Calculated properties

Crystal; System; Method; Remark; Lower-bound log10 uptake selectivity (rate on bare Si over rate on Si3N4) at 400 °C; Lower-bound log10 uptake selectivity (rate on bare Si over rate on Si3N4) at 500 °C; Lower-bound log10 uptake selectivity (rate on bare Si over rate on Si3N4) at 600 °C; Upper limit on the base-10 logarithm of the ratio of precursor uptake rates on bare silicon versus Si3N4 at 400 °C; Upper limit on the base-10 logarithm of the ratio of precursor uptake rates on bare silicon versus Si3N4 at 500 °C; Upper limit on the base-10 logarithm of the ratio of precursor uptake rates on bare silicon versus Si3N4 at 600 °C
bare Si(100), with buckled dimers (p(2×2)) versus amorphous Si3N4 with 4.3 NH2 and 4.3 NH per nm²; initial uptake of B2H6 with no inhibitor, at 10 Pa precursor; transition-state theory on optB88-vdW//r²SCAN+rVV10 (no better than guessing on published processes); "r2SCAN+rVV10 missed its lab check on sticking probabilities; first steps on ideal surfaces, not a film's selectivity; one patch of a glass that a learned potential made; the limits are for a further step that takes 1 s or no time; the slab has a lower form; this approach missed its lab check on selectivity; uptake on bare Si may be too low"; -2.8; -4.1; -5.1; 8.2; 8.8; 9.3